{"formula": "HfSc3Ta4Ga4", "sg": "I4mm", "xc": "mBEEF", "average DOS within approximately ±0.4 eV of the Fermi level [states/eV per atom]": 0.719}
{"formula": "RhCdIn", "sg": "Imma", "xc": "BEEF-vdW", "average DOS within approximately ±0.4 eV of the Fermi level [states/eV per atom]": 0.377, "Γ-point frequency of the computational cell's topmost phonon branch [cm^-1]": 213.9}
{"formula": "Ti3Fe3Ir3InGa2", "sg": "Imm2", "xc": "PBEsol", "average DOS within approximately ±0.4 eV of the Fermi level [states/eV per atom]": 0.399, "isotropic shear modulus μ (Hill approximation) [GPa]": 107.0, "Young's modulus (Voigt–Reuss–Hill average) [GPa]": 277.4, "Γ-point frequency of the computational cell's topmost phonon branch [cm^-1]": 300.3, "alloy formation enthalpy from the F-43m parent compounds TiFeIrGa and TiFeIrIn [meV atom⁻¹]": 8.710, "ν_VRH": 0.297}
{"formula": "TiPdZn2", "sg": "Imm2", "xc": "N12", "average DOS within approximately ±0.4 eV of the Fermi level [states/eV per atom]": 0.519}
{"formula": "L10 MnPd", "sg": "P4/mmm", "case": "+2% uniaxial strain along [001]", "xc": "r2SCAN", "average DOS within approximately ±0.4 eV of the Fermi level [states/eV per atom]": 0.333, "Γ-point frequency of the computational cell's topmost phonon branch [cm^-1]": 208.7, "maximum spin magnetic moment on a single atom [μB]": 4.244, "ΔE vs. the undeformed cell [meV atom⁻¹]": 1.497, "uniaxial stress (tension positive) [GPa]": 1.534, "expt.": "unstrained MnPd (CuAuI type, P4/mmm): ordered moment = 4.4 μB (for Mn, 298 K, neutron diffraction)"}
{"formula": "fluorite-type LaH2", "sg": "Fm-3m", "xc": "PBEsol+SOC", "average DOS within approximately ±0.4 eV of the Fermi level [states/eV per atom]": 0.319}
{"formula": "AgInS2", "sg": "Pmn2_1", "xc": "r2SCAN", "average DOS within approximately ±0.4 eV of the Fermi level [states/eV per atom]": 0.057}
{"formula": "YCo", "sg": "P2_1/m", "xc": "MS-B86bl", "average DOS within approximately ±0.4 eV of the Fermi level [states/eV per atom]": 1.120}
{"formula": "MnGaSn", "sg": "I4mm", "xc": "HSE06", "average DOS within approximately ±0.4 eV of the Fermi level [states/eV per atom]": 0.389, "maximum spin magnetic moment on a single atom [μB]": 4.438}
{"formula": "ZrNbMoN3", "sg": "P-3m1", "xc": "r2SCAN+rVV10", "average DOS within approximately ±0.4 eV of the Fermi level [states/eV per atom]": 0.400}
{"formula": "Ti2CO", "sg": "P-3m1", "case": "lattice fixed to that of Ti2CN", "xc": "HSE06", "average DOS within approximately ±0.4 eV of the Fermi level [states/eV per atom]": 0.381}
{"formula": "LuWO4", "sg": "P2/c", "case": "+0.8% (010) biaxial strain", "xc": "HSE06", "average DOS within approximately ±0.4 eV of the Fermi level [states/eV per atom]": 0.223, "ΔE vs. the undeformed cell [meV atom⁻¹]": 1.328, "⟨σ_∥⟩ (tension positive) [GPa]": 2.193}
{"formula": "Ti3Nb2AlRu6", "sg": "C2/m", "xc": "GAM", "average DOS within approximately ±0.4 eV of the Fermi level [states/eV per atom]": 0.424, "alloy formation enthalpy from the P4/mmm parent compounds TiNbRu2 and TiAlRu2 [meV atom⁻¹]": -58.84}
{"formula": "LiCu2BiS4", "sg": "I-42m", "xc": "WC", "average DOS within approximately ±0.4 eV of the Fermi level [states/eV per atom]": 0.553, "Γ-point frequency of the computational cell's topmost phonon branch [cm^-1]": 448.3, "alloy formation enthalpy from the I-42m parent compounds Cu3BiS4 and Li3BiS4 [meV atom⁻¹]": 4.919}
{"formula": "Ti2TaAlC2", "sg": "P3m1", "xc": "LDA", "average DOS within approximately ±0.4 eV of the Fermi level [states/eV per atom]": 0.335}
{"formula": "Zr3AlC2 MAX phase", "sg": "P6_3/mmc", "xc": "r2SCAN", "average DOS within approximately ±0.4 eV of the Fermi level [states/eV per atom]": 0.266}
{"formula": "ZrTa3SiGe3Te4", "sg": "Cm", "xc": "rVV10", "average DOS within approximately ±0.4 eV of the Fermi level [states/eV per atom]": 0.434, "isotropic shear modulus μ (Hill approximation) [GPa]": 29.25, "Young's modulus (Voigt–Reuss–Hill average) [GPa]": 73.91, "Γ-point frequency of the computational cell's topmost phonon branch [cm^-1]": 330.5, "alloy formation enthalpy from the I4mm parent compounds ZrTa3Si4Te4 and ZrTa3Ge4Te4 [meV atom⁻¹]": 3.658, "ν_VRH": 0.264}
{"formula": "Zr4Co4ZnAg", "sg": "C2/m", "xc": "HSE06", "remark": "doubtful: the cells may be in different spin or electronic states, so their differences needn't come from the stated change", "average DOS within approximately ±0.4 eV of the Fermi level [states/eV per atom]": 0.595, "Γ-point frequency of the computational cell's topmost phonon branch [cm^-1]": 244.3}
{"formula": "TiNiSi4", "sg": "C2/m", "xc": "r2SCAN+rVV10", "average DOS within approximately ±0.4 eV of the Fermi level [states/eV per atom]": 0.331}
{"formula": "CMo2", "sg": "P-3m1", "xc": "HSE06", "average DOS within approximately ±0.4 eV of the Fermi level [states/eV per atom]": 0.406, "Γ-point frequency of the computational cell's topmost phonon branch [cm^-1]": 674.4}
{"formula": "NbSn3S2Se6", "sg": "P3m1", "case": "lattice fixed to that of NbMo3S2Se6", "xc": "rVV10", "average DOS within approximately ±0.4 eV of the Fermi level [states/eV per atom]": 0.607}
{"formula": "Ta3P5", "sg": "Cmcm", "case": "+3% (010) biaxial strain", "xc": "r2SCAN", "average DOS within approximately ±0.4 eV of the Fermi level [states/eV per atom]": 0.464, "ΔE vs. the undeformed cell [meV atom⁻¹]": 19.63, "⟨σ_∥⟩ (tension positive) [GPa]": 5.301}
{"formula": "SrNi2SiGe", "sg": "Fmm2", "xc": "r2SCAN", "average DOS within approximately ±0.4 eV of the Fermi level [states/eV per atom]": 0.575, "Γ-point frequency of the computational cell's topmost phonon branch [cm^-1]": 351.5, "alloy formation enthalpy from the I4/mmm parent compounds SrNi2Si2 and SrNi2Ge2 [meV atom⁻¹]": -0.597}
{"formula": "Ce4Mn4SiGe3", "sg": "I4mm", "xc": "r2SCAN", "average DOS within approximately ±0.4 eV of the Fermi level [states/eV per atom]": 1.756}